Calculated properties

According to a mean-field microkinetic model on r²SCAN+rVV10//rev-vdW-DF2 (worse than guessing on published processes), thermal ALD of Ir on Ir(111) from Ir(acac)(CO)2, then AlH3(N(CH3)3) (doses: 10 Pa for 2 s then 100 Pa for 10 s, with 5 s purges, acac: acetylacetonate) (remark: this model missed its lab check; the model has no sink for the precursor's carbon, so any that stays limits growth; unlimited, CVD-like growth from an endless supply of gas, off the film's composition, with solid C favoured; the co-reactant alone keeps depositing its own metal) has a net per-cycle Ir growth at 300 °C of 0.19 atoms/nm² and a net per-cycle Ir growth at 400 °C of 9.4 atoms/nm².

According to a mean-field microkinetic model on RPBE//rev-vdW-DF2 (worse than guessing on published processes), thermal ALD of IrSi on Si-terminated IrSi(011) (axes b < a < c) from IrCp(CO)2, then SiCl4, then H2 (doses: 10 Pa for 2 s then 100 Pa for 10 s then 100 Pa for 10 s, with 5 s purges) (remark: this model missed its lab check; growth from the precursor alone may be false; the precursor already loosens a ligand as it lands; the model has no sink for the precursor's carbon, so any that stays limits growth; no growth of IrSi; that may be false, as this functional puts deposition too far uphill; not yet steady) has a net per-cycle Ir growth at 100 °C of 0.00 atoms/nm² and a net per-cycle Si growth at 100 °C of 0.00 atoms/nm².